Computed values

According to r2SCAN, Lu11Y12PdO24(O2)12 [Cm] has a mean atomic volume of 12.5 A^3/atom.
At the r²SCAN+U level, HgNi7Al16O32 [Cm] shows an enthalpy of formation of -2.70 eV atom⁻¹.